First-principles data

Calculations on the gas-phase reaction [Ba(OiPr)2]2 → 2 Ba(OiPr)2 with r²SCAN-D4//PBE0-D3(BJ) (remark: not checked against measurements) yield a dissociation enthalpy at 298 K of 206.4 kJ/mol.

Calculations on cubic HfRh$_{3}$B (Pm$\bar{3}$m) (r2SCAN structure) with HSE06 (remark: its Fermi surface is small, so slight doping could change this greatly; it has a gap, or nearly one, in some functional, so may be no metal) yield a ballistic conductance per area (across the (001) plane) of 0.0101 ×10¹⁵ S/m², a ballistic conductance per area (across the (110) plane) of 0.00990 ×10¹⁵ S/m² and a ballistic conductance per area (across the (111) plane) of 0.00983 ×10¹⁵ S/m².

Calculations on tetragonal (P42/nmc) HfO2 with Sc on 6.25% of the cation sites and F on 3.12% of the anion sites (stress-free, one quasi-random Hf30Sc2O62F2 cell) with r²SCAN+rVV10 (remark: not checked against measurements) yield a Hill bulk modulus of 186 GPa and a Hill shear modulus of 51 GPa.

With DD-RSH-CAM, we obtain for $\mathrm{Hf_{Sc}}$ in monoclinic ScAl$_{7}$N$_{8}$ (Cm) (an ordered alloy) (remark: a lower state may be missing; this method missed its lab check on levels) an emission width at 300 K (hole capture at charge 0) of 0.74 eV.

Calculations on the gas-phase dissociation SiH3(Me-amd)⁺ (rearranged) → SiH3 + Me-amd⁺ (rearranged) (Me-amd: N,N'-dimethylacetamidinato) with ωB97M-V//ωB97X-D3(BJ) (remark: not checked against measurements) yield a dissociation energy at 0 K of 4.86 eV.

Calculations on one rhenium atom on free-standing monolayer 1H-WS$_{2}$ with one tungsten vacancy (where it lands, in a periodic sheet of 80 atoms) with HSE06+rVV10 on r²SCAN+rVV10 geometries (remark: the spin state depends on the k-mesh) yield a highest filled level relative to the vacuum (on the atom's side) of -4.43 eV and a lowest empty level relative to the vacuum (on the atom's side) of -3.91 eV.

Calculations on the reaction SnH4(g) → SnH3* + H* (dissociative adsorption) at two bonded surface atoms (bare Si and bare Si) on otherwise H-passivated Si(110) surface (1.25 nm² cell) with HSE06-D3(BJ)//r²SCAN+rVV10 (remark: r2SCAN+rVV10 missed its lab check on barriers) yield an activation barrier (from the adsorbed state) of 0.09 eV, a transition-state energy (relative to the separated reactants) of -0.63 eV and a reverse barrier of 2.17 eV.

Calculations on monoclinic (P21/c) HfO2 with Ba on 9.38% of the cation sites and compensating vacancies on 4.69% of the O sites (stress-free, one quasi-random Hf29Ba3O61 cell) with r²SCAN+rVV10 yield a mean Bader charge of Ba of 1.54 e, a mean Bader charge of Hf of 2.70 e and a mean Bader charge of O of -1.36 e.

With r²SCAN+rVV10, we obtain for a C atom (in C2H7GaN; bonded to 2 H, C and Ga) of the adsorbed product of the step N-GaEt2* + NH3 → N-GaEt(NH2)* + C2H6 (earlier: GaEt3 binds at N-H and loses Et as C2H6) on β-Si3N4(0001) with 6.0 NH2 and 6.0 NH per nm² (coverage 0.67 per nm²) (remark: the product may have lower forms) a bond length C-H of 1.10 Å, a bond length C-C of 1.53 Å, a bond length C-Ga of 2.00 Å and a height above the adsorbate-free surface's top heavy atom of 2.0 Å.

With r²SCAN+rVV10//rev-vdW-DF2, we obtain for the elementary step Rh(PF$_{3}$)$_{4}$* → Rh(PF$_{3}$)$_{3}$* + PF$_{3}$* on RhAl(110) with mixed Al/Rh termination (remark: this method puts whole depositions too far uphill) a reaction energy (each species adsorbed separately) of -2.03 eV.

With HSE06-D3(BJ)//r²SCAN+rVV10, we obtain for the reaction LaCl3(PMe3)* + PMe3(g) → LaCl3(PMe3)2* at a top La atom (originally bonded to 6 O) on bare hexagonal La2O3(0001) (1.20 nm² cell) (remark: not checked against measurements; a state may be metastable; the last uptake includes an O atom's return to its site) a reaction energy of the ligand's uptake of -0.64 eV.

With ωB97X-D3(BJ), we obtain for gaseous B(SH)⁻ (doublet, anion of: (sulfanyl)boron) a B-S distance of 1.815 Å.

With r²SCAN+rVV10, we obtain for polar orthorhombic (Pca21) Hf$_{0.5}$Zr$_{0.5}$O$_{2}$ with Sr on 6.25% of the cation sites and compensating vacancies on 3.12% of the O sites ((001) film at 0% biaxial strain, one quasi-random Hf15Zr15Sr2O62 cell) a mean Born effective charge of Sr of 2.64 e, a mean Born effective charge of Hf of 5.19 e, a mean Born effective charge of Zr of 5.26 e and a mean Born effective charge of O of -2.61 e.

With r²SCAN+rVV10, we obtain for the reaction Ca* + F* + CH4(g) → Ca(CH3)* + HF(g) at a top Ca atom (originally bonded to 7 F) on CaF$_{2}$(111) (1.52 nm² cell) (remark: not checked against measurements) a reaction energy of the ligand's uptake of 3.21 eV.

Calculations on the aqueous cleavage of the Hf-O bond of Hf(OH)3-OTi(OH)3 (a cluster model of doped or mixed HfO2) by H2O2 (keeping its O-O bond) (3 further explicit waters, etchant at 1 mol/L, a path on which the metal first binds the new group) with r²SCAN-D4/SMD//B3LYP-D4 (remark: this method missed its lab check; includes the metal's uptake of water; the metal may hold too few waters; forms with a further bridge, which can be much lower, were left out) yield a Gibbs energy of the product complex relative to the separated reactants (25 °C) of -24.8 kJ/mol.

With DLPNO-CCSD(T)/CBS//B3LYP-D4 plus ωB97M-V/SMD solvation, we obtain for the aqueous cleavage of the B-O bond of [B(OH)F2-OSiH3]⁻ (a cluster model of borosilicate glass) by acid hydrolysis with H3O⁺ (3 further explicit waters, etchant at 1 mol/L, dissociative path) (remark: this method missed its lab check; no saddle was found, so a constrained structure stands in for it) a Gibbs energy of the second transition state relative to the separated reactants (B-O forms, 25 °C) of 49.6 kJ/mol.